| crystal | space group | system | functional | remark | E_surf [J m⁻²] |
|---|---|---|---|---|---|
| orthorhombic titanium monotelluride | No. 62 | (110) surface, 9.7 Å thick film | r2SCAN+rVV10 | doubtful: it includes the strain energy of another functional's geometry | 1.28 |
| orthorhombic Ga5Co6Ge | No. 65 | (010) surface, 12.1 Å thick film | DFT (PBEsol) | - | 1.45 |